First-principles data

Calculations on orthorhombic ordered BeTe0.75Se0.25 (Amm2) with HSE06 (remark: doubtful: it includes the strain energy of another functional's geometry) yield a formation energy referenced to the P42/mnm phases of BeSe and BeTe of 27.33 meV per atom.